O-vacancy defect in an a-In-Ga-O film composition of In:Ga = 1:1 (atomic) (mean value over samples) was studied in HSE06 (relaxed in HSE06) + transition-state theory with r2SCAN prefactors (remark: a learned potential made the glass; not checked against measurements), where its lg(D / cm² s⁻¹) at 100 °C for q = +2 equals -20.2, its lg(D / cm² s⁻¹) at 200 °C for q = +2 equals -16.2, its lg(D / cm² s⁻¹) at 300 °C for q = +2 equals -13.7 and its lg(D / cm² s⁻¹) at 400 °C for q = +2 equals -11.9.
near-interfacial V_O defect with one F atom added, a-SiO<sub>2</sub> on a-InGaZnO<sub>4</sub> (d<sub>int</sub> = 2.2 Å (in a-InGaZnO<sub>4</sub>, from interface #1)) was studied in r2SCAN (remark: one site in one model; a lower structure may be missing; not checked against measurements), where its E<sub>reaction</sub> (passivation, F<sub>2</sub> reservoir) at E<sub>F</sub> = E<sub>midgap</sub> of amorphous InGaZnO<sub>4</sub>, negative for exothermic equals -4.00 eV and its passivation reaction energy with HF as source and 1/2 H<sub>2</sub> as by-product, E<sub>F</sub> at mid-gap of amorphous InGaZnO<sub>4</sub> (negative if exothermic) equals -1.18 eV.
Within r2SCAN, interstitial H near the GeO<sub>2</sub>/Ge(001) interface (3.7 Å into the amorphous GeO2 from interface 1, bonded to 1 O at charge +1, bonded to 1 O at charge -1, Fermi level at the VBM of Ge, against H2 molecules) (remark: one site in one model; not checked against measurements) is found to have an E^f (q = +1) of 0.34 eV.
Within ωB97M-V//ωB97X-D3(BJ), the bimolecular gas-phase exchange MoOF<sub>4</sub> + Al(CH<sub>3</sub>)<sub>2</sub>Cl → MoOClF<sub>3</sub> + Al(CH<sub>3</sub>)<sub>2</sub>F (remark: not checked against measurements) is found to have a reaction enthalpy ΔH<sub>r</sub> (298 K) of -1.1 kJ mol⁻¹, a ΔG<sub>r</sub> at 1 bar and 100 °C of -6.2 kJ mol⁻¹, a ΔG<sub>r</sub> at 1 bar and 200 °C of -7.6 kJ mol⁻¹, a ΔG<sub>r</sub> at 1 bar and 300 °C of -8.9 kJ mol⁻¹ and a ΔG<sub>r</sub> at 1 bar and 400 °C of -10.3 kJ mol⁻¹.
O at an interstitial site in amorphous Ga-Zn oxide (Ga:Zn = 5:1 at. ratio) (at a site where it rests at charge 0 as a peroxide ion, with O bonded to Ga at 1.90 Å, Ga at 2.23 Å, Zn at 2.36 Å, and O bonded to Ga at 1.96 Å, Ga at 2.08 Å, Fermi level at the conduction band minimum, against ½O2) was studied in HSE06 (remark: a learned potential made the glass; not checked against measurements, and a related check on crystals missed; a single hole may be bound too weakly; one site in one model), where its defect formation energy E^f[X^q] for q = -1 equals -0.21 eV.
an N dangling bond (backed by two Si and one Ga) with added H near the interface of Si3N4 on the polar faces of GaN (1.4 Å inside the a-Si<sub>3</sub>N<sub>4</sub> layer, measured from interface 1 with the Ga-face (0001) of GaN) was studied in r2SCAN (remark: one site in one model; a lower structure may be missing; not checked against measurements), where its binding energy (positive if bound) relative to interstitial H 1.8 Å into the amorphous Si3N4 (Fermi level at the VBM of GaN) equals -0.17 eV, its binding energy (positive if bound) relative to interstitial H 1.8 Å into the amorphous Si3N4 (Fermi level at mid-gap of GaN) equals -0.17 eV and its binding energy (positive if bound) relative to interstitial H 1.8 Å into the amorphous Si3N4 (Fermi level at the CBM of GaN) equals -0.17 eV.
A surface Ir atom (bonded to 9 Ir, and to N of the adsorbate; 0.3 Å above the adsorbate-free surface's top heavy atom; one of 3 alike) beside intact adsorbed ZrCp(NMe2)3 on bare Ir(111) (coverage 0.98 per nm²) was studied in r2SCAN+rVV10 (remark: at best metastable, as a reacted form is lower), where its shortest Ir–Ir bond equals 2.70 Å, its longest Ir–Ir bond length equals 2.85 Å and its surface–adsorbate Ir–N bond length equals 2.18 Å.
A surface Co atom (bonded to 7 Si, and to S of the adsorbate; 0.4 Å below the adsorbate-free surface's top heavy atom) beside reacted SF4 (split into FS (on Co and Si) and 3 × F (on Si)) on Si-terminated bare CoSi<sub>2</sub>(111) surface (outermost trilayer Si-Co-Si) (surface coverage 0.91 nm⁻²) was studied in r2SCAN ΔSCF on r2SCAN+rVV10 geometries (remark: its lab check passed, but had no case like this; its calibration, in a metal, may not carry over; other products may be lower), where its Co 2p3/2 core-electron binding energy (CEBE) from E<sub>F</sub> on a scale anchored to one measured line equals 778.69 eV.